At the transition-state theory on rev-vdW-DF2//r²SCAN+rVV10 level, the reaction O-Hf(NEt2)3* + H2S → O-Hf(NEt2)2(SH)* + HNEt2 (co-reactant's ligand exchange; following O-H* + Hf(NEt2)4 → O-Hf(NEt2)3* + HNEt2; the grafted Hf is bonded to one O and one OH of the surface) on OH-terminated α-cristobalite SiO2(101), 4.9 single SiOH/nm² (1.63 nm² cell) (remark: r2SCAN+rVV10 missed its lab check on barriers; a higher saddle may lie on the way; a lower path may exist) shows a log10 of the gas-surface reaction rate in s⁻¹ per free site at a reactant gas pressure of 1 Torr and 100 °C of -3.0, a log10 of the gas-surface reaction rate in s⁻¹ per free site at a reactant gas pressure of 1 Torr and 200 °C of -1.8, a log10 of the gas-surface reaction rate in s⁻¹ per free site at a reactant gas pressure of 1 Torr and 300 °C of -0.9, a log10 of the gas-surface reaction rate in s⁻¹ per free site at a reactant gas pressure of 1 Torr and 400 °C of -0.3, a log10(k/s⁻¹) from the adsorbed state at 100 °C of 2.1 and a log10(k/s⁻¹) from the adsorbed state at 200 °C of 4.4.

At the PBEsol on r²SCAN+rVV10 geometries level, an unsupported (111) thin film of brookite-phase TiO2 with 2 cation layers (indexed on a 9.2 × 5.4 × 5.1 Å cell, bare) (remark: not checked against measurements; these methods wrongly put other TiO2 phases below rutile) shows a total energy referenced to the bulk rutile structure (space group P42/mnm) of 467.8 meV per cation and an energy of the bulk counterpart above bulk rutile (P42/mnm) of -41.9 meV per cation.

At the r²SCAN ΔSCF on r²SCAN+rVV10 geometries level, a Hf atom (in C6H18HfN3; bonded to 3 N, and to Ge of the surface) of the adsorbed product of the step Ge-H* + Hf(NMe2)4 → Ge-Hf(NMe2)3* + HNMe2 on Ge(100)-(2×1), with one H on each dimer atom (coverage 0.78 per nm²) (remark: not checked against measurements; the product may have lower forms; less sure for a transition metal in a compound) shows an initial-state part of the Hf 4f7/2 shift (relative to Hf bonded to 4 N in gaseous Hf(NMe2)4) of 1.33 eV.

According to ωB97M-V//ωB97X-D3(BJ), gaseous V(vinyl)Cl3⁻ (anion of: trichloro(vinyl)vanadium) has a ground-state 2S + 1 value of 3.

At the ωB97M-V//ωB97X-D3(BJ) level, the gas-phase ion-pair formation e⁻ + SiH3(OtBu) → SiH3⁻ + OtBu⁺ (rearranged) + e⁻ (remark: not checked against measurements) shows an E_th (thermochemical, 0 K) of 9.14 eV.

At the ωB97M-V//ωB97X-D3(BJ) level, the gas-phase dissociative ionization e⁻ + HfMe2 → HfMe⁺ + CH3 + 2 e⁻ (remark: not checked against measurements; the spin-orbit correction may lower a closed shell slightly too much; spin-contaminated) shows an E_th (thermochemical, 0 K) of 9.40 eV.

According to optB88-vdW//rev-vdW-DF2, the reaction RhF5* + AlH3F* → RhHF5* + AlH2F* on the Al/Rh-terminated RhAl(110) surface (remark: this method puts whole depositions too far uphill; the surface itself rearranges) has a ΔE_rxn (species adsorbed separately) of 1.52 eV.

At the r²SCAN level, Ru2Si2Y (I4/mmm, #139) (remark: not checked against measurements) shows a Sharvin conductance per unit area through the (001) plane of 0.668 ×10¹⁵ S/m², a Sharvin conductance per unit area through the (100) plane of 0.509 ×10¹⁵ S/m², a Sharvin conductance per unit area through the (110) plane of 0.486 ×10¹⁵ S/m², a Sharvin conductance per unit area through the (101) plane of 0.541 ×10¹⁵ S/m², a Sharvin conductance per unit area through the (111) plane of 0.491 ×10¹⁵ S/m² and a ⟨G/A⟩ in the ballistic limit, averaged over all plane normals of 0.560 ×10¹⁵ S/m².

At the LAK on r²SCAN geometries level, an In atom (neighbours O at 2.04, 2.05, 2.17, 2.35 and 2.52 Å; nearest metal Zn at 3.05 Å; 2.82 Å from the defect) at an O vacancy (charge +1; the missing O was bonded to 3 In and 1 Ga; nearest metals Ga at 2.2 Å, In at 2.3 Å, In at 2.4 Å, In at 2.8 Å and In at 3.0 Å) in low-density a-InGaZnO4 model with ρ = 5.53 g·cm⁻³ (remark: a learned potential made the glass; this form is never the stable one in HSE06) shows a site-projected s spin magnetisation (PAW sphere) of -0.001 electrons, an atomic p spin population (PAW sphere) of 0.007 electrons and a n_d↑ − n_d↓ in the atom's PAW sphere of 0.008 electrons.

According to PBEsol + Boltzmann transport with a constant mean free path, Al2CuIr (Cmme, #67) (r2SCAN structure, axes a < c < b) (remark: the same calculation in r2SCAN missed its lab check; so anisotropic that a polycrystal's value can lie far from the mean) has an apparent carrier concentration from the magnitude of the mean Hall coefficient at 295 K of 1.10 ×10²² cm⁻³ and a μ_H/λ at 295 K (mean free path λ in nm) of 0.828 cm2/V·s.

According to PBE0-D3(BJ)//ωB97X-D3(BJ), the reactant complex of the gas-phase abstraction Ir(acac)(cod) + H → Ir(cyclo[CH2CH2CHCHCH2CHCHCH])(acac) + H2 (doublet; acac: acetylacetonate, cod: 1,5-cyclooctadiene) (remark: not checked against measurements) has an enthalpy minus the summed enthalpies of the isolated reactants, all at 298 K of -125.5 kJ mol⁻¹.

At the r²SCAN+rVV10 level, a free-standing Hf0.5Zr0.5O2 slab (parent phase: polar orthorhombic Pca21, orientation: (111), cation layers: 5) (polar axis c, Hf and Zr in alternate planes, with 1 × (O replaced by 2 F) on each face per 45 Å² cell) (remark: not checked against measurements; includes the effect of the field from its faces' net charge) shows an excess normal force per unit width per face along the 7.14 Å cell edge (positive in tension) of 1.42 N/m, a surface excess stress per side of the slab, at right angles to the 7.14 Å cell axis (negative if compressive) of 1.94 N/m and a magnitude of the excess shear stress per face along the 7.14 Å cell edge of 0.25 N/m.

According to LDA, wurtzite AlN alloyed with In at 16.7% of the cation sites ((0001) film at +1% biaxial strain, one quasi-random Al40In8N48 cell) (remark: not checked against measurements) has an a-axis length of 3.185 angstrom and a lattice constant c of 5.041 angstrom.

According to CCSD(T)//ωB97X-D3(BJ), the dissociative (e,2e) reaction of gas-phase BiI2 leading to neutral BiI and the I⁺ ion (remark: not checked against measurements) has an E_th (thermochemical, 0 K) of 11.82 eV.

According to HSE06 (partly with r²SCAN force constants) + T-matrix and Boltzmann transport, silicon incorporated on the arsenic sublattice in AsIn (charge -1, no free-carrier scattering) (remark: the same calculation in r2SCAN missed its lab check on dopants that give free carriers; the defect's scattering is probably a little low) has a number density of defects degrading the 300 K lattice thermal conductivity by 10% of 6.7e+19 cm^-3.

According to LDA, polar orthorhombic HfO2 (space group Pca2_1) with 6.25% of the cations replaced by Y and 6.25% by Nb (stress-free, one quasi-random Hf28Y2Nb2O64 cell) (remark: not checked against measurements) has a B_VRH of 232 GPa and a Hill shear modulus, G_H of 116 GPa.